Compound	System	Theory	Remark	Result
In2O3:Re (Ia-3, [Re] = 9.5×10²⁰ cm⁻³, 3.12% of In sites)	periodic array of neutral dopants, site beside 6 O, at the undoped r2SCAN lattice, site symmetry -3, no spin-orbit coupling	TASK on r²SCAN geometries	not checked against measurements	impurity scattering potential for electrons (rms matrix element times cell volume) at q = 0.62 Å⁻¹ and 1.21 eV from the conduction band edge 25 eV Å³
Sb-doped GaN (P63mc, 2.78% of N sites substituted, 1.2×10²¹ cm⁻³)	periodic array of neutral dopants, at the undoped r2SCAN lattice, no spin-orbit coupling	DFT (r2SCAN)	not checked against measurements	impurity scattering potential for electrons (rms matrix element times cell volume) at q = 0.61 Å⁻¹ and 1.21 eV from the conduction band edge 60 eV Å³
InGaZnO4 (R3m) with Nb on 6.25% of the In sites (7.7×10²⁰ cm⁻³)	crystal with Ga and Zn in separate layers, periodic array of neutral dopants, at the undoped r2SCAN lattice, site symmetry 3m, no spin-orbit coupling	LAK on r²SCAN geometries	not checked against measurements; another form is close in energy, and other methods may prefer it	impurity scattering potential for electrons (rms matrix element times cell volume) at q = 0.60 Å⁻¹ and 1.09 eV from the conduction band edge 52 eV Å³
Hf-doped Zn2SnO4 (P4122), 6.25% Hf_Zn, 1.5×10²¹ cm⁻³	periodic array of neutral dopants, site beside 6 O, at the undoped r2SCAN lattice, site symmetry 2, no spin-orbit coupling	LAK on r²SCAN geometries	not checked against measurements; another form is close in energy, and other methods may prefer it	impurity scattering potential for electrons (rms matrix element times cell volume) at q = 0.81 Å⁻¹ and 1.69 eV from the conduction band edge 24 eV Å³
InAlP2 (P-4m2) with Te replacing 1.56% of the P atoms, i.e. 3.4×10²⁰ Te atoms per cm³	ordered alloy, periodic array of neutral dopants, at the undoped r2SCAN lattice, no spin-orbit coupling	DFT (r2SCAN)	not checked against measurements	impurity scattering potential for electrons (rms matrix element times cell volume) at q = 1.11 Å⁻¹ and 0.14 eV from the conduction band edge 98 eV Å³
Zn2SnO4 (P4122) with W on 6.25% of the Zn sites (1.5×10²¹ cm⁻³)	periodic array of neutral dopants, site beside 6 O, at the undoped r2SCAN lattice, site symmetry 2, no spin-orbit coupling	TASK on r²SCAN geometries	not checked against measurements	impurity scattering potential for electrons (rms matrix element times cell volume) at q = 0.81 Å⁻¹ and 1.69 eV from the conduction band edge 13 eV Å³
Pmc21 MgZnO2 doped with 1.3×10^21 cm^-3 Zr on Mg sites (6.25% substitution)	ordered alloy, periodic array of neutral dopants, at the undoped r2SCAN lattice, no spin-orbit coupling	LAK on r²SCAN geometries	not checked against measurements	impurity scattering potential for electrons (rms matrix element times cell volume) at q = 0.74 Å⁻¹ and 1.26 eV from the conduction band edge 44 eV Å³
2H-MoS2 (P63/mmc) with Te on 1% of the S sites (3.7×10²⁰ cm⁻³)	bulk layered crystal, periodic array of neutral dopants, at the undoped r2SCAN+rVV10 lattice, no spin-orbit coupling	TASK on r²SCAN+rVV10 geometries	not checked against measurements	impurity scattering potential for electrons (rms matrix element times cell volume) at q = 0.79 Å⁻¹ and 0.01 eV from the conduction band edge 2 eV Å³
Hf-doped Zn2SnO4 (P4122) with 6.25% of the Sn sites substituted (7.7×10²⁰ cm⁻³)	periodic array of neutral dopants, at the undoped r2SCAN lattice, no spin-orbit coupling	DFT (r2SCAN)	not checked against measurements	impurity scattering potential for electrons (rms matrix element times cell volume) at q = 0.63 Å⁻¹ and 1.11 eV from the conduction band edge 50 eV Å³
silicon-doped diamond (Fd-3m, 0.781% of C sites substituted, 1.4×10²¹ cm⁻³)	periodic array of neutral dopants, at the undoped r2SCAN lattice, no spin-orbit coupling	LAK on r²SCAN geometries	not checked against measurements	impurity scattering potential for electrons (rms matrix element times cell volume) at q = 0.88 Å⁻¹ and 0.00 eV from the conduction band edge 24 eV Å³
I-doped wurtzite CdS (P6₃mc) with I on 1.39% of the S sites (2.8×10²⁰ cm⁻³)	periodic array of neutral dopants, at the undoped r2SCAN+rVV10 lattice, no spin-orbit coupling	TASK on r²SCAN geometries	not checked against measurements	impurity scattering potential for electrons (rms matrix element times cell volume) at q = 0.31 Å⁻¹ and 0.46 eV from the conduction band edge 160 eV Å³
tin-doped diamond (Fd-3m, 3.12% of C sites substituted, 5.5×10²¹ cm⁻³)	periodic array of neutral dopants, at the undoped r2SCAN lattice, no spin-orbit coupling	TASK on r²SCAN geometries	not checked against measurements	impurity scattering potential for electrons (rms matrix element times cell volume) at q = 1.25 Å⁻¹ and 0.34 eV from the conduction band edge 39 eV Å³